crystal & functional & remark & high-frequency dielectric constant & relative permittivity ε$_r$ (static) \\
\hline
amorphous Si52La25Mg23 oxide & r2SCAN+rVV10 & a learned potential made the glass & 2.92 & 10.4 \\